{"compound": "InAlAsSb", "space_group": "P3m1", "method": "r2SCAN", "lowest Γ-point phonon frequency excluding acoustic modes (imaginary reported as negative) [cm⁻¹]": 46.91, "average lattice thermal conductivity at room temperature [W/mK]": 20.62, "κ_L (⊥ c, 300 K) [W/mK]": 22.02, "c-axis lattice thermal conductivity at room temperature [W/mK]": 17.83, "average lattice thermal conductivity of the isotopically pure crystal at room temperature [W/mK]": 20.79}
{"compound": "YScOSe2", "space_group": "P4/nmm", "method": "MACE-MPA-0 (machine-learned potential)", "lowest Γ-point phonon frequency excluding acoustic modes (imaginary reported as negative) [cm⁻¹]": 37.53}